Relaxed structures from a DFT study of the reaction F* + H* → HF (ligand's removal by adsorbed hydrogen; following HF → F* + H*) on bare Ta(110)

They can include metastable forms and reference structures, such as a clean host or a free molecule. Learned potentials proposed many of the starting structures, and made any amorphous part.

A slab (FHTa64), relaxed in r2SCAN+rVV10 with the first 32 atoms held:
66
Lattice="11.4097 0 0 -3.8032 10.7572 0 0 0 22.5" pbc="T T F"
Ta 0.951 1.345 6
Ta 3.803 1.345 6
Ta 6.656 1.345 6
Ta 9.508 1.345 6
Ta 0 4.034 6
Ta 2.852 4.034 6
Ta 5.705 4.034 6
Ta 8.557 4.034 6
Ta -0.951 6.723 6
Ta 1.902 6.723 6
Ta 4.754 6.723 6
Ta 7.606 6.723 6
Ta -1.902 9.412 6
Ta 0.951 9.412 6
Ta 3.803 9.412 6
Ta 6.656 9.412 6
Ta 0 0 8.329
Ta 2.852 0 8.329
Ta 5.705 0 8.329
Ta 8.557 0 8.329
Ta -0.951 2.689 8.329
Ta 1.902 2.689 8.329
Ta 4.754 2.689 8.329
Ta 7.606 2.689 8.329
Ta -1.902 5.379 8.329
Ta 0.951 5.379 8.329
Ta 3.803 5.379 8.329
Ta 6.656 5.379 8.329
Ta -2.852 8.068 8.329
Ta 0 8.068 8.329
Ta 2.852 8.068 8.329
Ta 5.705 8.068 8.329
Ta 6.649 1.347 10.648
Ta 9.511 1.335 10.638
Ta 3.791 1.358 10.647
Ta 0.007 4.031 10.64
Ta 2.851 4.043 10.642
Ta 5.7 4.035 10.648
Ta 8.566 4.025 10.645
Ta -0.947 6.723 10.645
Ta 1.89 6.733 10.643
Ta -1.906 9.416 10.648
Ta 0.938 9.422 10.649
Ta 6.657 9.408 10.645
Ta 0.949 1.345 10.651
Ta 4.75 6.724 10.686
Ta 7.611 6.72 10.651
Ta 3.794 9.414 10.664
Ta 2.807 0.032 12.89
Ta 5.655 0.022 12.888
Ta 1.914 2.713 12.881
Ta 4.74 2.728 12.896
Ta 7.628 2.67 12.884
Ta 10.465 2.665 12.873
Ta 6.725 5.312 12.856
Ta -1.869 5.358 12.883
Ta 0.944 5.399 12.866
Ta 3.78 5.381 12.941
Ta 5.76 8.045 12.926
Ta -2.841 8.056 12.893
Ta -0.023 8.09 12.896
Ta 2.786 8.126 12.928
Ta 7.587 10.727 12.879
Ta 4.728 10.753 12.91
H 3.243 9.821 13.982
F 4.251 7.13 14.278

A slab (FHTa64), relaxed in r2SCAN+rVV10 with the first 32 atoms held:
66
Lattice="11.4097 0 0 -3.8032 10.7572 0 0 0 22.5" pbc="T T F"
Ta 0.951 1.345 6
Ta 3.803 1.345 6
Ta 6.656 1.345 6
Ta 9.508 1.345 6
Ta 0 4.034 6
Ta 2.852 4.034 6
Ta 5.705 4.034 6
Ta 8.557 4.034 6
Ta -0.951 6.723 6
Ta 1.902 6.723 6
Ta 4.754 6.723 6
Ta 7.606 6.723 6
Ta -1.902 9.412 6
Ta 0.951 9.412 6
Ta 3.803 9.412 6
Ta 6.656 9.412 6
Ta 0 0 8.329
Ta 2.852 0 8.329
Ta 5.705 0 8.329
Ta 8.557 0 8.329
Ta -0.951 2.689 8.329
Ta 1.902 2.689 8.329
Ta 4.754 2.689 8.329
Ta 7.606 2.689 8.329
Ta -1.902 5.379 8.329
Ta 0.951 5.379 8.329
Ta 3.803 5.379 8.329
Ta 6.656 5.379 8.329
Ta -2.852 8.068 8.329
Ta 0 8.068 8.329
Ta 2.852 8.068 8.329
Ta 5.705 8.068 8.329
Ta 3.8 1.35 10.644
Ta 6.665 1.341 10.644
Ta 9.504 1.338 10.647
Ta 0.941 1.351 10.636
Ta 2.856 4.038 10.643
Ta 5.716 4.025 10.645
Ta 8.565 4.026 10.643
Ta 7.618 6.714 10.648
Ta -1.903 9.415 10.648
Ta 6.663 9.398 10.648
Ta -0.001 4.04 10.655
Ta -0.945 6.719 10.652
Ta 1.9 6.733 10.651
Ta 4.773 6.712 10.655
Ta 0.951 9.414 10.653
Ta 3.801 9.41 10.674
Ta 2.82 0.039 12.886
Ta 5.648 0.051 12.855
Ta 1.894 2.692 12.87
Ta 4.753 2.686 12.893
Ta 7.623 2.661 12.895
Ta 10.437 2.682 12.873
Ta -1.862 5.349 12.886
Ta 3.861 5.334 12.864
Ta 0.978 5.443 12.917
Ta 6.71 5.352 12.901
Ta 5.809 7.998 12.894
Ta 8.564 8.044 12.897
Ta -0.033 8.108 12.888
Ta 2.802 8.067 12.947
Ta 4.735 10.746 12.936
Ta -3.79 10.751 12.861
H 2.504 6.318 13.972
F 4.389 8.976 14.267

A slab (FHTa64), relaxed in r2SCAN+rVV10 with the first 32 atoms held:
66
Lattice="11.4097 0 0 -3.8032 10.7572 0 0 0 22.5" pbc="T T F"
Ta 0.951 1.345 6
Ta 3.803 1.345 6
Ta 6.656 1.345 6
Ta 9.508 1.345 6
Ta 0 4.034 6
Ta 2.852 4.034 6
Ta 5.705 4.034 6
Ta 8.557 4.034 6
Ta -0.951 6.723 6
Ta 1.902 6.723 6
Ta 4.754 6.723 6
Ta 7.606 6.723 6
Ta -1.902 9.412 6
Ta 0.951 9.412 6
Ta 3.803 9.412 6
Ta 6.656 9.412 6
Ta 0 0 8.329
Ta 2.852 0 8.329
Ta 5.705 0 8.329
Ta 8.557 0 8.329
Ta -0.951 2.689 8.329
Ta 1.902 2.689 8.329
Ta 4.754 2.689 8.329
Ta 7.606 2.689 8.329
Ta -1.902 5.379 8.329
Ta 0.951 5.379 8.329
Ta 3.803 5.379 8.329
Ta 6.656 5.379 8.329
Ta -2.852 8.068 8.329
Ta 0 8.068 8.329
Ta 2.852 8.068 8.329
Ta 5.705 8.068 8.329
Ta 6.656 1.339 10.645
Ta 9.499 1.348 10.649
Ta 0.939 1.355 10.643
Ta 0.003 4.044 10.643
Ta 2.87 4.031 10.648
Ta 5.719 4.025 10.647
Ta 8.564 4.033 10.649
Ta -0.951 6.725 10.646
Ta 4.773 6.709 10.648
Ta 7.614 6.719 10.644
Ta 3.801 9.406 10.642
Ta 6.646 9.412 10.64
Ta 3.805 1.344 10.654
Ta 1.907 6.72 10.678
Ta -1.911 9.418 10.653
Ta 0.948 9.414 10.659
Ta 11.359 0.003 12.878
Ta 2.784 0.054 12.882
Ta -0.95 2.725 12.874
Ta 1.91 2.708 12.86
Ta 4.795 2.664 12.895
Ta 7.62 2.663 12.883
Ta 3.907 5.313 12.897
Ta 6.699 5.342 12.898
Ta -1.88 5.413 12.888
Ta 0.955 5.361 12.944
Ta 5.742 8.043 12.88
Ta -0.079 8.146 12.884
Ta 2.88 8.057 12.926
Ta 8.527 8.084 12.887
Ta 1.881 10.714 12.927
Ta 4.735 10.739 12.873
H 1.455 9.007 13.966
F 2.452 6.301 14.258

A slab (FHTa64), relaxed in r2SCAN+rVV10 with the first 32 atoms held:
66
Lattice="11.4097 0 0 -3.8032 10.7572 0 0 0 22.5" pbc="T T F"
Ta 0.951 1.345 6
Ta 3.803 1.345 6
Ta 6.656 1.345 6
Ta 9.508 1.345 6
Ta 0 4.034 6
Ta 2.852 4.034 6
Ta 5.705 4.034 6
Ta 8.557 4.034 6
Ta -0.951 6.723 6
Ta 1.902 6.723 6
Ta 4.754 6.723 6
Ta 7.606 6.723 6
Ta -1.902 9.412 6
Ta 0.951 9.412 6
Ta 3.803 9.412 6
Ta 6.656 9.412 6
Ta 0 0 8.329
Ta 2.852 0 8.329
Ta 5.705 0 8.329
Ta 8.557 0 8.329
Ta -0.951 2.689 8.329
Ta 1.902 2.689 8.329
Ta 4.754 2.689 8.329
Ta 7.606 2.689 8.329
Ta -1.902 5.379 8.329
Ta 0.951 5.379 8.329
Ta 3.803 5.379 8.329
Ta 6.656 5.379 8.329
Ta -2.852 8.068 8.329
Ta 0 8.068 8.329
Ta 2.852 8.068 8.329
Ta 5.705 8.068 8.329
Ta 0.946 1.347 10.649
Ta 3.799 1.344 10.644
Ta 6.646 1.344 10.637
Ta 9.496 1.35 10.643
Ta -0.001 4.037 10.645
Ta 2.857 4.031 10.648
Ta 8.554 4.04 10.64
Ta -0.937 6.716 10.642
Ta 1.915 6.714 10.649
Ta 4.771 6.717 10.647
Ta 7.616 6.725 10.641
Ta 3.807 9.407 10.649
Ta 6.659 9.409 10.648
Ta 5.706 4.032 10.652
Ta -1.899 9.41 10.685
Ta 0.955 9.404 10.665
Ta 2.814 0.045 12.925
Ta 8.533 0.016 12.883
Ta 11.325 0.043 12.856
Ta 1.886 2.695 12.89
Ta 4.732 2.659 12.879
Ta 7.584 2.685 12.87
Ta 10.43 2.711 12.883
Ta 3.849 5.348 12.889
Ta -1.877 5.38 12.865
Ta 0.98 5.364 12.896
Ta 6.676 5.399 12.881
Ta -2.843 8.047 12.94
Ta 0.075 8.023 12.928
Ta 2.889 8.03 12.887
Ta 5.747 8.068 12.895
Ta 1.908 10.729 12.91
H 1.521 9.019 13.982
F -1.357 9.079 14.277
